{"compound": "gas-phase dissociative ionization e⁻ + TeH(NMe2) → TeH + NMe2⁺ (rearranged) + 2 e⁻", "method": "ωB97M-V//ωB97X-D3(BJ)", "remark": "not checked against measurements", "thermochemical threshold Eth(0 K) [eV]": 7.37}